DFT results

Calculations on the gas-phase ligand-exchange TS for HfH2F2 + SiH4 → HfH3F + SiH3F (on the singlet potential energy surface) with ωB97X-D3(BJ) yield a length of the breaking Hf–F bond of 2.18 Å, a bond order (Mayer) of the Hf–F bond undergoing cleavage of 0.37, a length of the breaking Si–H bond of 1.70 Å, a bond order (Mayer) of the Si–H bond undergoing cleavage of 0.50, a length of the developing hafnium–hydrogen bond of 1.97 Å and a Hf–H Mayer bond order (forming bond) of 0.44.